Relaxed structures from a DFT study of these cases:
- an O vacancy with added F near the interface of nitrided SiO2 on the polar faces of 4H-SiC
- an O vacancy near the interface of nitrided SiO2 on the polar faces of 4H-SiC

They can include metastable forms and reference structures, such as a clean host or a free molecule. Learned potentials proposed many of the starting structures, and made any amorphous part.

A periodic cell (C83FH3N13O61Si122, charge +1), relaxed in r2SCAN:
283
Lattice="11.0972 0 0 -0.4268 11.089 0 -0.4669 -0.38 26.8402" pbc="T T T"
C 7.98 0.703 0.542
C 2.024 2.058 0.705
C 3.278 7.282 0.696
C 0.197 7.947 0.674
C 10.125 2.94 0.793
N 5 1.379 0.919
C 1.215 5.058 0.859
N 8.374 8.79 0.88
N 5.398 9.571 0.872
N 2.445 10.251 0.937
N 10.54 10.974 0.893
N 7.089 3.614 0.972
N 4.194 4.291 0.967
N 9.245 5.827 0.996
C 6.312 6.569 1.073
Si 9.724 1.137 1.309
Si 4.981 7.903 1.314
Si 1.982 8.557 1.327
Si 10.051 9.298 1.295
Si 7.102 10.018 1.261
Si 1.572 0.328 1.361
Si 6.676 1.897 1.351
Si 3.75 2.584 1.359
Si 0.761 3.33 1.422
Si 8.778 4.131 1.434
Si 2.937 5.513 1.436
Si 8.094 7.099 1.401
Si 4.126 10.769 1.364
Si 5.829 4.745 1.455
Si -0.152 6.25 1.461
C 1.573 0.378 3.246
C 9.679 1.133 3.21
C 6.706 1.855 3.239
C 4.987 7.772 3.227
C 1.984 8.496 3.223
C 10.12 9.239 3.204
C 7.125 10.028 3.183
C 4.136 10.735 3.247
C 3.707 2.591 3.253
C 0.742 3.332 3.287
C 8.828 4.088 3.295
C 5.85 4.827 3.317
C 2.878 5.562 3.296
C -0.123 6.285 3.309
C 7.966 7.053 3.283
Si 8.835 10.489 3.849
Si 6.272 0.14 3.882
Si 3.279 0.871 3.895
Si 0.295 1.604 3.886
Si 8.404 2.35 3.892
Si 5.418 3.075 3.906
Si 2.447 3.825 3.917
Si 10.546 4.558 3.924
Si 7.556 5.32 3.933
Si 4.571 6.055 3.924
Si 1.586 6.785 3.911
Si 9.7 7.54 3.905
Si 6.698 8.305 3.874
Si 3.688 9.02 3.874
Si 0.716 9.741 3.876
C 6.273 0.136 5.778
C 3.287 0.872 5.784
C 0.297 1.605 5.774
C 8.409 2.349 5.78
C 5.429 3.091 5.788
C 2.444 3.832 5.795
C 10.546 4.566 5.798
C 7.555 5.322 5.804
C 4.576 6.06 5.799
C 1.584 6.788 5.795
C 9.683 7.534 5.787
C 6.692 8.281 5.772
C 3.706 9.002 5.773
C 0.723 9.734 5.769
C 8.833 10.479 5.75
Si 1.578 0.369 6.4
Si 9.688 1.109 6.396
Si 6.706 1.857 6.419
Si 3.722 2.598 6.415
Si 0.732 3.332 6.411
Si 8.833 4.08 6.411
Si 5.849 4.82 6.428
Si 2.87 5.559 6.421
Si -0.131 6.299 6.412
Si 7.976 7.047 6.424
Si 4.991 7.783 6.423
Si 2.001 8.51 6.425
Si 10.114 9.258 6.412
Si 7.127 9.999 6.41
Si 4.139 10.731 6.415
C 1.582 0.363 8.276
C 9.688 1.102 8.271
C 6.705 1.86 8.304
C 3.731 2.601 8.288
C 0.734 3.335 8.286
C 8.826 4.086 8.278
C 5.847 4.819 8.31
C 2.876 5.56 8.294
C -0.135 6.307 8.284
C 7.98 7.043 8.309
C 4.991 7.776 8.308
C 2.004 8.509 8.318
C 10.117 9.258 8.301
C 7.126 9.993 8.299
C 4.138 10.725 8.307
Si -0.118 -0.107 8.936
Si 7.986 0.627 8.937
Si 4.996 1.365 8.941
Si 2.032 2.077 8.89
Si 10.093 2.835 8.87
Si 7.131 3.59 8.94
Si 1.162 5.092 8.893
Si 9.267 5.802 8.936
Si 6.271 6.545 8.948
Si 8.411 8.771 8.943
Si 5.42 9.494 8.949
Si 4.143 4.325 8.951
Si 3.286 7.277 8.959
Si 0.29 8.02 8.954
Si 2.428 10.234 8.956
C 2.044 2.067 10.748
C 10.086 2.834 10.717
C -0.109 -0.099 10.838
C 7.989 0.631 10.831
C 4.993 1.365 10.832
C 7.139 3.595 10.83
C 1.165 5.105 10.752
C 9.272 5.799 10.835
C 6.276 6.543 10.839
C 8.415 8.777 10.833
C 5.415 9.483 10.845
C 4.147 4.327 10.855
C 3.28 7.269 10.862
C 0.28 8.016 10.859
C 2.424 10.228 10.863
Si 0.732 3.332 11.158
Si 9.71 1.142 11.442
Si 6.701 1.87 11.446
Si 8.866 4.062 11.444
Si 7.991 7.046 11.443
Si 1.59 0.393 11.505
Si 3.705 2.598 11.466
Si 5.866 4.82 11.483
Si 2.845 5.538 11.493
Si -0.12 6.274 11.494
Si 4.987 7.75 11.497
Si 1.985 8.495 11.491
Si 10.119 9.279 11.481
Si 7.121 9.997 11.459
Si 4.141 10.725 11.465
C 0.736 3.326 12.881
C 9.727 1.169 13.34
C 6.686 1.881 13.312
C 8.001 7.056 13.306
C 7.113 10.006 13.345
C 3.69 2.609 13.372
C 8.903 4.048 13.362
C 5.906 4.83 13.396
C 2.827 5.501 13.428
C -0.125 6.251 13.446
C 4.971 7.721 13.416
C 1.971 8.485 13.373
C 10.115 9.31 13.389
C 4.14 10.711 13.352
C 1.593 0.414 13.493
Si 6.259 0.156 13.95
Si 0.361 1.837 13.906
Si 8.408 2.356 13.933
Si 2.216 3.734 13.896
Si -0.372 4.381 13.909
Si 7.665 5.329 13.931
Si 3.688 8.983 13.931
Si 3.335 0.885 14.007
Si 5.425 3.124 13.993
Si 9.68 7.582 13.964
Si 6.701 8.261 13.978
Si 8.807 10.551 13.953
Si 4.554 5.961 14.059
Si 1.572 6.733 14.083
Si 0.721 9.743 14.076
C 0.739 3.298 15.202
O 7.958 5.451 15.546
H 6.712 8.255 15.459
O 3.639 0.963 15.631
O 8.391 2.188 15.573
O 3.496 8.947 15.555
O 8.559 10.735 15.589
N 6.306 0.403 15.694
O 4.552 5.676 15.699
N 9.512 7.776 15.676
N 5.379 3.098 15.753
N 0.744 9.43 15.824
N 1.645 6.799 15.86
Si 7.927 0.75 16.202
Si 5.059 1.456 16.291
H 0.724 3.272 16.291
Si 2.144 8.442 16.297
Si 8.996 6.318 16.437
Si 5.013 4.49 16.732
O 10.369 5.444 16.703
Si -0.612 8.774 16.705
Si 0.627 6.254 17.171
O 6.123 5.167 17.714
O 0.046 7.681 17.727
O 7.92 0.862 17.783
O 3.916 3.921 17.828
O 8.231 6.767 17.76
O 2.611 8.427 17.824
O 9.769 9.686 17.836
O 4.901 1.497 17.906
Si 6.878 6.342 18.521
O 1.196 5.653 18.591
Si 4 2.577 18.742
O 5.964 7.67 18.7
O 0.287 0.645 18.849
O 2.518 1.99 18.993
Si 10.017 10.46 19.227
Si 7.631 0.376 19.286
O 6.034 10.335 19.341
Si 2.484 8.852 19.36
O 2.088 10.419 19.384
Si 1.73 0.733 19.587
Si 5.545 8.83 19.75
O 9.009 -0.256 19.803
O 7.439 5.797 19.933
Si 0.701 6.373 19.997
O 3.957 8.768 20.011
O 10.162 6.187 20.058
O 1.444 7.832 20.089
O 7.424 1.723 20.156
O 4.669 2.785 20.191
O -0.373 9.787 20.566
Si 8.828 5.515 20.712
O 8.921 3.892 20.883
O 1.427 0.84 21.193
O 6.24 8.44 21.155
Si 7.924 2.7 21.357
O 1.189 5.659 21.379
Si 5.131 2.556 21.711
Si 0.215 10.644 21.833
O 6.538 3.336 21.941
O 5.437 1.014 22.133
O 8.652 6.188 22.167
O 7.579 10.454 22.164
O 8.682 1.843 22.513
Si 6.622 9.211 22.503
O 3.931 3.024 22.681
O 10.532 0.011 22.786
O 1.263 9.866 22.805
Si 8.983 0.329 23.004
Si 1.292 5.762 22.978
O 5.322 9.771 23.283
Si 7.769 6.632 23.411
O 7.399 8.188 23.449
Si 5.282 0.206 23.526
O 1.792 4.326 23.504
O 6.391 5.756 23.462
O 2.399 6.851 23.453
O -0.082 6.137 23.738
O 3.723 0.196 23.873
Si 3.14 3.587 23.953
Si 2.043 10.323 24.155
O 8.63 0.013 24.576
O 4.199 4.62 24.637
Si 5.286 5.782 24.607
O 6.136 0.861 24.765
O 8.598 6.447 24.773
O 4.628 7.247 24.75
Si 3.015 7.485 24.793
O 2.607 9.021 24.92
O 2.631 2.505 25.04
O 1.514 0.091 25.135
Si 10.115 6.032 25.077
O -0.068 2.12 25.203
O 8.255 2.372 25.351
Si 7.595 0.863 25.499
O 10.004 4.452 25.459
Si 1.414 1.62 25.666
Si 9.732 2.895 25.81
F 6.151 5.571 25.956
O 2.536 6.679 26.128
O -0.328 7.145 26.106
H 0.798 4.683 26.61

A periodic cell (C83FH3N13O61Si122, net moment 1 μB), relaxed in r2SCAN:
283
Lattice="11.0972 0 0 -0.4268 11.089 0 -0.4669 -0.38 26.8402" pbc="T T T"
C 7.994 0.704 0.552
C 2.035 2.059 0.72
C 3.328 7.297 0.703
C 0.233 7.948 0.686
C 10.139 2.939 0.81
C 6.354 6.562 0.806
N 5.018 1.384 0.928
C 1.232 5.061 0.867
N 8.394 8.795 0.896
N 5.42 9.571 0.882
N 2.466 10.257 0.947
N 10.558 10.976 0.904
N 7.111 3.617 0.968
N 4.207 4.29 0.965
N 9.268 5.832 1.014
Si 9.74 1.137 1.317
Si 5.038 7.873 1.337
Si 2.017 8.554 1.327
Si 10.066 9.293 1.296
Si 7.119 10.014 1.265
Si 1.591 0.328 1.37
Si 6.693 1.909 1.354
Si 3.769 2.595 1.36
Si 0.776 3.335 1.43
Si 8.791 4.141 1.438
Si 5.855 4.785 1.417
Si 2.963 5.522 1.424
Si 8.077 7.091 1.417
Si 4.152 10.766 1.369
Si -0.137 6.254 1.472
C 9.696 1.137 3.22
C 6.723 1.866 3.245
C 5.006 7.789 3.234
C 2.01 8.501 3.23
C 10.142 9.243 3.213
C 7.143 10.035 3.195
C 1.592 0.383 3.257
C 3.725 2.6 3.259
C 0.758 3.339 3.297
C 8.844 4.095 3.304
C 5.869 4.843 3.292
C 2.897 5.57 3.295
C -0.104 6.292 3.322
C 7.995 7.065 3.288
C 4.155 10.742 3.257
Si 6.29 0.148 3.884
Si 3.3 0.878 3.896
Si 0.313 1.61 3.89
Si 8.42 2.359 3.894
Si 5.439 3.101 3.896
Si 2.466 3.836 3.915
Si 10.561 4.566 3.927
Si 7.569 5.336 3.925
Si 4.596 6.07 3.913
Si 1.607 6.792 3.911
Si 9.707 7.544 3.912
Si 6.715 8.307 3.877
Si 3.72 9.018 3.88
Si 0.737 9.742 3.877
Si 8.853 10.491 3.852
C 6.288 0.144 5.786
C 3.302 0.88 5.791
C 0.312 1.612 5.782
C 8.424 2.356 5.787
C 5.444 3.102 5.788
C 2.459 3.84 5.8
C 10.56 4.574 5.806
C 7.568 5.33 5.806
C 4.592 6.068 5.799
C 1.6 6.796 5.802
C 9.701 7.542 5.798
C 6.709 8.289 5.782
C 3.721 9.012 5.784
C 0.739 9.741 5.777
C 8.849 10.485 5.759
Si 1.593 0.376 6.402
Si 9.701 1.115 6.398
Si 6.718 1.867 6.418
Si 3.739 2.607 6.413
Si 0.747 3.34 6.412
Si 8.844 4.09 6.41
Si 5.863 4.83 6.425
Si 2.887 5.568 6.42
Si -0.115 6.309 6.415
Si 7.991 7.055 6.424
Si 5.005 7.79 6.423
Si 2.018 8.519 6.428
Si 10.13 9.263 6.415
Si 7.141 10.005 6.412
Si 4.152 10.737 6.418
C 1.594 0.371 8.283
C 9.7 1.11 8.278
C 6.716 1.869 8.309
C 3.743 2.609 8.293
C 0.746 3.342 8.294
C 8.838 4.094 8.284
C 5.858 4.827 8.315
C 2.887 5.568 8.299
C -0.123 6.314 8.293
C 7.992 7.05 8.317
C 5.002 7.783 8.315
C 2.015 8.517 8.326
C 10.129 9.266 8.31
C 7.137 10.001 8.306
C 4.149 10.733 8.315
Si -0.107 -0.1 8.94
Si 7.996 0.635 8.939
Si 5.007 1.373 8.944
Si 2.044 2.085 8.893
Si 10.103 2.844 8.873
Si 7.141 3.599 8.941
Si 1.173 5.101 8.897
Si 9.277 5.81 8.939
Si 6.282 6.552 8.95
Si 8.422 8.778 8.945
Si 4.154 4.333 8.952
Si 3.297 7.285 8.962
Si 0.301 8.027 8.958
Si 5.43 9.501 8.951
Si 2.439 10.241 8.959
C 10.094 2.841 10.724
C -0.102 -0.092 10.847
C 7.996 0.639 10.837
C 5 1.372 10.839
C 2.052 2.074 10.755
C 7.146 3.603 10.836
C 1.172 5.112 10.759
C 9.279 5.806 10.842
C 6.282 6.551 10.846
C 8.423 8.784 10.84
C 4.154 4.334 10.861
C 3.287 7.276 10.87
C 0.287 8.023 10.867
C 5.422 9.49 10.852
C 2.431 10.235 10.871
Si 0.739 3.34 11.162
Si 9.716 1.149 11.447
Si 6.708 1.878 11.449
Si 8.873 4.069 11.449
Si 7.997 7.053 11.447
Si 1.596 0.4 11.509
Si 3.712 2.606 11.469
Si 5.872 4.827 11.485
Si 2.852 5.546 11.498
Si -0.114 6.282 11.498
Si 4.993 7.757 11.502
Si 1.991 8.501 11.497
Si 10.125 9.286 11.486
Si 7.128 10.004 11.463
Si 4.148 10.731 11.469
C 0.74 3.333 12.888
C 9.732 1.176 13.348
C 6.691 1.888 13.318
C 8.003 7.062 13.312
C 3.695 2.616 13.378
C 8.906 4.055 13.372
C 5.909 4.836 13.4
C 2.831 5.508 13.437
C 4.973 7.728 13.425
C 1.972 8.491 13.383
C 10.117 9.316 13.398
C 7.118 10.013 13.35
C 4.143 10.716 13.359
C 1.597 0.42 13.501
C -0.124 6.258 13.454
Si 0.365 1.844 13.912
Si 8.412 2.362 13.941
Si 2.22 3.741 13.901
Si -0.368 4.388 13.916
Si 7.664 5.336 13.936
Si 3.688 8.988 13.942
Si 6.262 0.163 13.951
Si 3.339 0.892 14.01
Si 5.429 3.132 13.997
Si 9.679 7.588 13.972
Si 6.704 8.269 13.983
Si 8.81 10.558 13.959
Si 4.557 5.968 14.065
Si 1.572 6.737 14.092
Si 0.722 9.748 14.085
C 0.743 3.305 15.209
H 6.715 8.264 15.464
O 3.641 0.971 15.633
O 8.392 2.192 15.582
O 7.938 5.462 15.554
O 3.487 8.948 15.566
O 8.56 10.741 15.597
N 6.306 0.407 15.695
O 4.558 5.683 15.706
N 9.498 7.784 15.685
N 5.386 3.106 15.759
N 0.736 9.433 15.836
N 1.633 6.799 15.87
Si 7.925 0.754 16.21
Si 5.062 1.463 16.291
H 0.73 3.28 16.299
Si 2.135 8.439 16.309
Si 8.975 6.328 16.448
Si 5.013 4.497 16.742
O 10.349 5.451 16.703
Si -0.626 8.782 16.715
Si 0.606 6.257 17.18
O 6.108 5.177 17.741
O 0.03 7.686 17.733
O 7.902 0.863 17.79
O 3.904 3.919 17.821
O 8.213 6.769 17.775
O 2.599 8.409 17.835
O 9.749 9.685 17.849
O 4.898 1.499 17.903
O 1.149 5.65 18.605
Si 6.862 6.357 18.551
Si 3.977 2.569 18.729
O 5.947 7.688 18.713
O 0.257 0.652 18.841
O 2.492 1.976 18.942
Si 9.992 10.469 19.238
Si 7.605 0.392 19.3
Si 2.456 8.845 19.37
O 6.012 10.347 19.362
O 2.051 10.41 19.365
Si 1.706 0.733 19.567
O 8.985 -0.241 19.811
Si 5.521 8.84 19.774
O 7.412 5.831 19.971
Si 0.657 6.369 20.017
O 3.929 8.779 20.021
O 10.115 6.206 20.096
O 1.415 7.826 20.098
O 7.401 1.75 20.152
O 4.623 2.759 20.183
O -0.392 9.809 20.577
Si 8.784 5.552 20.788
O 8.863 3.923 20.95
O 1.42 0.859 21.171
O 6.206 8.438 21.177
Si 7.862 2.716 21.382
O 1.144 5.631 21.378
Si 5.066 2.536 21.712
Si 0.201 10.679 21.839
O 6.459 3.345 21.934
O 5.428 1.008 22.136
O 8.613 6.237 22.233
O 7.602 10.395 22.179
O 8.598 1.827 22.525
Si 6.596 9.191 22.538
O 3.829 2.944 22.654
O 10.518 0.074 22.775
O 1.249 9.906 22.808
Si 8.957 0.323 23.012
Si 1.209 5.722 22.984
O 5.31 9.798 23.292
Si 5.271 0.223 23.546
O 1.727 4.288 23.491
Si 7.757 6.618 23.538
O 2.208 6.879 23.483
O 7.302 8.151 23.508
O 6.516 5.606 23.675
Si 4.919 5.797 23.663
O -0.181 6.06 23.717
O 3.711 0.216 23.89
Si 3.095 3.573 23.943
Si 2.034 10.337 24.167
O 4.558 7.254 24.332
O 8.617 0.001 24.581
O 4.168 4.628 24.552
Si 3.01 7.496 24.738
O 6.134 0.873 24.777
O 8.632 6.546 24.876
O 2.592 9.031 24.917
O 1.499 0.095 25.148
O 2.616 2.507 25.058
Si 10.118 6.029 25.119
O -0.071 2.124 25.216
O 8.264 2.359 25.361
Si 7.594 0.86 25.516
O 9.976 4.45 25.49
Si 1.408 1.622 25.688
Si 9.73 2.892 25.832
O 2.696 6.699 26.119
O -0.236 7.115 26.117
F 5.989 6.115 26.227
H 0.807 4.683 26.617

A periodic cell (C83FH3N13O61Si122, charge -1), relaxed in r2SCAN:
283
Lattice="11.0972 0 0 -0.4268 11.089 0 -0.4669 -0.38 26.8402" pbc="T T T"
C 7.974 0.717 0.559
C 2.026 2.06 0.717
C 3.279 7.291 0.744
C 0.178 7.954 0.7
C 10.125 2.942 0.806
N 4.998 1.391 0.938
C 1.199 5.07 0.883
C 6.287 6.587 0.857
N 8.355 8.81 0.895
N 5.392 9.573 0.896
N 10.535 10.977 0.913
N 7.087 3.626 0.994
N 4.179 4.307 0.969
N 9.226 5.828 1.002
N 2.441 10.253 0.955
Si 9.72 1.142 1.319
Si 5.054 7.818 1.317
Si 1.984 8.551 1.343
Si 10.016 9.292 1.31
Si 7.084 10.013 1.264
Si 1.57 0.327 1.375
Si 6.67 1.934 1.364
Si 3.76 2.614 1.367
Si 0.757 3.34 1.429
Si 8.758 4.15 1.429
Si 5.851 4.885 1.379
Si 2.934 5.524 1.444
Si 7.949 7.069 1.357
Si 4.137 10.759 1.38
Si -0.193 6.256 1.474
C 9.672 1.145 3.227
C 1.973 8.512 3.246
C 10.111 9.253 3.227
C 7.115 10.042 3.202
C 1.567 0.391 3.266
C 6.698 1.87 3.258
C 3.702 2.608 3.269
C 0.736 3.344 3.301
C 8.822 4.101 3.306
C 5.839 4.84 3.298
C 2.87 5.575 3.314
C -0.133 6.3 3.329
C 7.981 7.076 3.283
C 4.955 7.813 3.254
C 4.125 10.751 3.27
Si 6.264 0.153 3.886
Si 3.278 0.889 3.898
Si 0.288 1.617 3.89
Si 8.394 2.37 3.893
Si 5.419 3.118 3.896
Si 2.445 3.844 3.919
Si 10.534 4.574 3.924
Si 7.538 5.352 3.91
Si 4.579 6.084 3.909
Si 1.578 6.799 3.913
Si 9.669 7.549 3.909
Si 6.683 8.301 3.863
Si 3.692 9.024 3.889
Si 0.706 9.749 3.882
Si 8.821 10.497 3.853
C 6.265 0.15 5.795
C 3.28 0.89 5.8
C 0.29 1.621 5.788
C 8.403 2.364 5.793
C 5.423 3.106 5.798
C 2.438 3.847 5.809
C 10.541 4.582 5.811
C 7.548 5.338 5.808
C 4.571 6.076 5.808
C 1.578 6.805 5.811
C 9.682 7.551 5.807
C 6.687 8.296 5.785
C 3.693 9.025 5.801
C 0.716 9.751 5.786
C 8.826 10.493 5.767
Si 1.572 0.385 6.402
Si 9.679 1.123 6.397
Si 6.696 1.874 6.417
Si 3.72 2.615 6.414
Si 0.727 3.349 6.411
Si 8.823 4.099 6.406
Si 5.844 4.838 6.42
Si 2.869 5.577 6.418
Si -0.136 6.319 6.414
Si 7.971 7.063 6.417
Si 4.984 7.799 6.419
Si 1.996 8.528 6.43
Si 10.107 9.27 6.415
Si 7.118 10.01 6.409
Si 4.13 10.745 6.421
C 1.578 0.379 8.29
C 9.684 1.118 8.284
C 6.701 1.876 8.316
C 3.727 2.618 8.301
C 0.73 3.35 8.3
C 8.822 4.102 8.288
C 5.843 4.835 8.319
C 2.871 5.576 8.305
C -0.139 6.321 8.299
C 7.976 7.058 8.321
C 4.986 7.792 8.321
C 1.997 8.525 8.335
C 10.112 9.274 8.317
C 7.121 10.008 8.312
C 4.133 10.743 8.324
Si -0.123 -0.092 8.939
Si 7.981 0.643 8.938
Si 4.992 1.382 8.944
Si 2.029 2.093 8.893
Si 10.087 2.852 8.872
Si 7.126 3.607 8.939
Si 1.158 5.109 8.896
Si 9.261 5.818 8.937
Si 6.267 6.56 8.948
Si 8.406 8.785 8.945
Si 4.14 4.342 8.951
Si 3.283 7.293 8.96
Si 0.285 8.035 8.958
Si 5.415 9.509 8.951
Si 2.424 10.249 8.959
C 10.083 2.849 10.728
C 7.986 0.646 10.842
C 4.99 1.381 10.845
C 2.042 2.083 10.759
C 7.136 3.611 10.841
C 1.162 5.119 10.763
C 9.269 5.814 10.846
C 8.412 8.792 10.846
C -0.113 -0.083 10.851
C 4.145 4.342 10.867
C 6.274 6.558 10.851
C 3.277 7.284 10.874
C 0.276 8.031 10.873
C 5.412 9.498 10.857
C 2.421 10.243 10.876
Si 0.729 3.348 11.162
Si 9.706 1.157 11.446
Si 6.698 1.886 11.45
Si 8.863 4.077 11.447
Si 7.988 7.061 11.447
Si 1.587 0.408 11.507
Si 3.702 2.615 11.469
Si 5.864 4.836 11.487
Si 2.843 5.554 11.496
Si -0.123 6.29 11.497
Si 4.985 7.764 11.5
Si 1.983 8.509 11.495
Si 10.116 9.294 11.486
Si 7.118 10.012 11.463
Si 4.139 10.74 11.468
C 0.734 3.341 12.889
C 6.685 1.896 13.323
C 8.001 7.071 13.318
C 9.725 1.183 13.351
C 3.689 2.624 13.382
C 8.902 4.062 13.372
C 5.906 4.844 13.409
C 2.826 5.516 13.438
C 4.97 7.734 13.427
C 1.971 8.5 13.383
C 10.115 9.327 13.402
C 7.113 10.02 13.355
C 4.139 10.726 13.361
C 1.591 0.43 13.503
C -0.127 6.266 13.458
Si 0.359 1.851 13.912
Si 8.406 2.371 13.941
Si 2.214 3.749 13.901
Si -0.374 4.396 13.914
Si 7.666 5.344 13.94
Si 3.688 8.997 13.936
Si 6.258 0.171 13.955
Si 3.333 0.9 14.01
Si 5.424 3.139 13.999
Si 9.68 7.598 13.971
Si 6.7 8.276 13.984
Si 8.806 10.566 13.961
Si 4.552 5.974 14.066
Si 1.571 6.748 14.091
Si 0.723 9.758 14.081
C 0.736 3.313 15.211
H 6.712 8.269 15.466
O 3.635 0.975 15.637
O 8.387 2.202 15.584
O 7.968 5.466 15.556
O 3.502 8.96 15.562
O 8.557 10.75 15.601
N 6.305 0.415 15.702
O 4.545 5.684 15.711
N 9.52 7.794 15.688
N 5.378 3.108 15.764
N 0.753 9.446 15.833
N 1.648 6.814 15.871
Si 7.924 0.764 16.213
Si 5.056 1.465 16.295
H 0.721 3.288 16.3
Si 2.151 8.455 16.304
Si 9.001 6.338 16.447
Si 5.011 4.499 16.743
O 10.373 5.463 16.726
Si -0.6 8.792 16.715
Si 0.635 6.271 17.187
O 6.123 5.186 17.718
O 0.055 7.699 17.737
O 7.92 0.881 17.795
O 3.924 3.923 17.846
O 8.225 6.795 17.76
O 2.625 8.442 17.829
O 9.799 9.713 17.847
O 4.892 1.494 17.907
Si 6.879 6.359 18.53
O 1.217 5.673 18.602
O 5.964 7.685 18.712
Si 4.011 2.576 18.76
O 0.295 0.668 18.892
O 2.528 2.002 19.034
Si 7.638 0.39 19.302
O 6.035 10.354 19.337
Si 10.033 10.47 19.253
Si 2.495 8.866 19.368
O 2.097 10.433 19.382
Si 1.741 0.741 19.627
O 9.012 -0.266 19.799
Si 5.557 8.85 19.767
O 7.45 5.804 19.928
O 10.173 6.177 20.032
Si 0.711 6.386 20.017
O 3.966 8.784 20.021
O 1.449 7.852 20.086
O 7.447 1.734 20.172
O 4.718 2.768 20.186
O -0.362 9.794 20.587
Si 8.839 5.528 20.717
O 8.91 3.905 20.892
O 1.453 0.822 21.232
O 6.273 8.472 21.158
Si 7.926 2.71 21.389
O 1.192 5.703 21.403
Si 5.128 2.522 21.727
Si 0.229 10.63 21.878
O 6.527 3.318 21.973
O 5.457 0.983 22.136
O 8.692 6.228 22.148
O 7.573 10.517 22.15
O 8.715 1.868 22.529
Si 6.67 9.238 22.513
O 3.87 2.944 22.631
O 10.533 0.011 22.802
O 1.266 9.835 22.839
Si 8.987 0.349 23.033
Si 1.308 5.761 23.017
O 6.346 5.904 23.315
O 5.362 9.753 23.304
O 1.739 4.271 23.449
Si 7.775 6.664 23.385
O 7.535 8.252 23.411
Si 5.301 0.185 23.545
O 2.461 6.794 23.496
O -0.062 6.156 23.767
O 3.736 0.165 23.855
Si 3.099 3.551 23.91
Si 2.086 10.267 24.189
O 4.145 4.62 24.496
O 8.617 0.005 24.584
Si 5.387 5.635 24.598
O 8.588 6.415 24.742
O 6.144 0.861 24.769
Si 3.118 7.404 24.847
O 4.718 7.104 24.861
O 2.722 8.967 24.891
O 2.611 2.473 25.008
Si 10.103 6.027 25.097
O 1.555 0.049 25.159
O -0.071 2.075 25.215
O 8.274 2.356 25.347
O 10.025 4.433 25.438
Si 7.596 0.864 25.535
F 6.395 4.83 25.505
Si 1.418 1.589 25.684
Si 9.742 2.885 25.828
O -0.366 7.151 26.122
O 2.518 6.671 26.162
H 0.788 4.7 26.633
